{"formula": "an isolated pair of neutral Zn and Cs atoms", "case": "lowest electronic state found, relative to the separate atoms", "xc": "scalar-relativistic LDA", "remark": "not checked against measurements", "interatomic potential energy U(r) at r = 1.3 Å [eV]": 50.73, "interatomic potential energy U(r) at r = 1.4 Å [eV]": 34.89, "interatomic potential energy U(r) at r = 1.5 Å [eV]": 24.27, "interatomic potential energy U(r) at r = 1.6 Å [eV]": 17.08, "interatomic potential energy U(r) at r = 1.8 Å [eV]": 8.796, "interatomic potential energy U(r) at r = 2 Å [eV]": 4.778}
{"formula": "an isolated pair of neutral Fe and W atoms", "case": "lowest electronic state found, relative to the separate atoms", "xc": "scalar-relativistic MP2", "remark": "not checked against measurements; lacks spin-orbit coupling, which matters here; far from CCSD(T), as second order isn't enough", "interatomic potential energy U(r) at r = 1.2 Å [eV]": 34.21, "interatomic potential energy U(r) at r = 1.3 Å [eV]": 14.58, "interatomic potential energy U(r) at r = 1.4 Å [eV]": 2.996, "interatomic potential energy U(r) at r = 1.8 Å [eV]": -3.474}
{"formula": "N + Ba system (two neutral atoms in free space)", "case": "lowest-energy state found, with respect to the isolated atoms", "xc": "scalar-relativistic MP2", "remark": "not checked against measurements", "interatomic potential energy U(r) at r = 0.6 Å [eV]": 450.2, "interatomic potential energy U(r) at r = 0.7 Å [eV]": 274.6, "interatomic potential energy U(r) at r = 0.8 Å [eV]": 173.2, "interatomic potential energy U(r) at r = 0.9 Å [eV]": 108.4, "interatomic potential energy U(r) at r = 1 Å [eV]": 66.15, "interatomic potential energy U(r) at r = 1.1 Å [eV]": 39.23}
{"formula": "P + Ta system (two neutral atoms in free space)", "case": "lowest-energy state found, with respect to the isolated atoms", "xc": "scalar-relativistic Hartree-Fock", "remark": "not checked against measurements; lacks spin-orbit coupling, which matters here", "interatomic potential energy U(r) at r = 0.9 Å [eV]": 197.8, "interatomic potential energy U(r) at r = 1 Å [eV]": 126.1, "interatomic potential energy U(r) at r = 1.1 Å [eV]": 80.68, "interatomic potential energy U(r) at r = 1.2 Å [eV]": 52.31, "interatomic potential energy U(r) at r = 1.3 Å [eV]": 33.99, "interatomic potential energy U(r) at r = 1.4 Å [eV]": 22.18}